Computed values

Pca2_1 ZrO₂ (101) slab in vacuum (8 cation layers), polar axis c, with 2 H2O taken up on each face and 1 × (H⁺ taken off on the positive face and H⁺ added on the negative face) per 37 Å² cell
functional: r²SCAN+rVV10
remark: not checked against measurements
Δd_1,2/d_bulk (cation layers counted from the positive-polarization face): -5.5 %
Δd_2,3/d_bulk (cation layers counted from the positive-polarization face): 3.0 %
Δd_3,4/d_bulk (cation layers counted from the positive-polarization face): -1.6 %
Δd_4,5/d_bulk (cation layers counted from the positive-polarization face): 0.7 %
Δd_5,6/d_bulk (cation layers counted from the positive-polarization face): -0.5 %
Δd_6,7/d_bulk (cation layers counted from the positive-polarization face): 0.6 %

I2* -> 2 I* on Si-terminated CoSi₂(111)
functional: r²SCAN+rVV10//rev-vdW-DF2
remark: not checked against measurements
Δ_rE for separately adsorbed species: -1.98 eV